DFT results

## diamond cubic Si (Fd-3m), As on Si's site next to Pt on Si's site, charge -1, spin 1, about C3v symmetry, nucleus: Pt with 3 Si at 2.31 Å and 1 As at 2.42 Å, part of the defect and with the most spin
HSE06 results
remark: transition-metal guests' couplings missed their lab check; the ground state is unsure; sensitive to the k-mesh; much of the isotropic part may be the PAW potential's error; the orbital term is left out, and may be large
isotropic ¹⁹⁵Pt hyperfine coupling constant A$_{iso}$: -321 MHz